DFT results

trirutile V2WO6 by r2SCAN+U => total magnetic moment per atom 0.00 Bohr magnetons per atom
NaSr5Zn6O12 [Pmn21] by r2SCAN meta-GGA (remark: the magnetic order is undecided) => total magnetic moment per atom 0.04 Bohr magnetons per atom
GdHg3Cd12PS15 [R3m] by r2SCAN+rVV10 (remark: the magnetic order is undecided) => total magnetic moment per atom 0.22 Bohr magnetons per atom
LaWB4 [Pbam] by r2SCAN+rVV10 => total magnetic moment per atom 0.00 Bohr magnetons per atom
InSbTe3 [P321] by r2SCAN+rVV10 => total magnetic moment per atom 0.00 Bohr magnetons per atom
ReRh [Pmma] by DFT (PBEsol) => total magnetic moment per atom 0.00 Bohr magnetons per atom
Ba2SrTeO6 [C2/m] by r2SCAN+rVV10 => total magnetic moment per atom 0.00 Bohr magnetons per atom
KBaPd6 [P-6m2] by r2SCAN meta-GGA (remark: the magnetic order is undecided) => total magnetic moment per atom 0.02 Bohr magnetons per atom
Sr4Ta6O19 [I23] by r2SCAN meta-GGA => total magnetic moment per atom 0.00 Bohr magnetons per atom
MgMn6Si6 [P6/mmm] by r2SCAN meta-GGA => total magnetic moment per atom 0.00 Bohr magnetons per atom
K6Cu3MnTa2Se4S8 [Fddd] by r2SCAN meta-GGA (remark: the magnetic order is undecided) => total magnetic moment per atom 0.08 Bohr magnetons per atom
Cd6Si2As5Cl5 [C2] by r2SCAN meta-GGA => total magnetic moment per atom 0.00 Bohr magnetons per atom
Ba2Sr4Hf3O10S2 [I4/mmm] by r2SCAN meta-GGA => total magnetic moment per atom 0.00 Bohr magnetons per atom
La2Pt2O7 [Fd-3m] by DFT (PBEsol) => total magnetic moment per atom 0.00 Bohr magnetons per atom
Th2RhP [Cmcm] by r2SCAN meta-GGA => total magnetic moment per atom 0.00 Bohr magnetons per atom
HfTaSe4 [P2/m] by r2SCAN+rVV10 => total magnetic moment per atom 0.00 Bohr magnetons per atom
Pt8GaAs [P4/m] by r2SCAN+rVV10 => total magnetic moment per atom 0.00 Bohr magnetons per atom
La3Zr4Ti2N9 [C2/m] by DFT (PBEsol) => total magnetic moment per atom 0.00 Bohr magnetons per atom
cubic perovskite BaZrO3 by HSE06 hybrid DFT => total magnetic moment per atom 0.00 Bohr magnetons per atom
VZn [P4/nmm] by r2SCAN meta-GGA => total magnetic moment per atom 0.00 Bohr magnetons per atom
Ba4Pd2HfO8 [I-4m2] by HSE06 hybrid DFT => total magnetic moment per atom 0.00 Bohr magnetons per atom
K3Mn2H2F5 [Immm] by r2SCAN+rVV10 => total magnetic moment per atom 0.00 Bohr magnetons per atom
RbYTi2O6 [P4/mmm] by DFT (PBEsol) => total magnetic moment per atom 0.00 Bohr magnetons per atom
Ho3Ac(OH)12 [Cm] by r2SCAN meta-GGA (remark: 4f moments left out) => total magnetic moment per atom 0.00 Bohr magnetons per atom
RbBO2 [Pnma] by r2SCAN+rVV10 => total magnetic moment per atom 0.00 Bohr magnetons per atom
Zr2Ir4ZnAl [I4/mmm] by r2SCAN meta-GGA => total magnetic moment per atom 0.00 Bohr magnetons per atom
H6SiC2P2O6 [P63] by r2SCAN+rVV10 => total magnetic moment per atom 0.00 Bohr magnetons per atom
TlSrBr2Cl [Cmcm] by r2SCAN+rVV10 => total magnetic moment per atom 0.00 Bohr magnetons per atom
Ag2In2GeSe6 [Cc] by r2SCAN+rVV10 => total magnetic moment per atom 0.00 Bohr magnetons per atom
Sc2TiB5 [Cmcm] by r2SCAN meta-GGA => total magnetic moment per atom 0.00 Bohr magnetons per atom
LaRh2P [Cmcm] by r2SCAN meta-GGA => total magnetic moment per atom 0.00 Bohr magnetons per atom
BAsO3 [P213] by r2SCAN meta-GGA => total magnetic moment per atom 0.00 Bohr magnetons per atom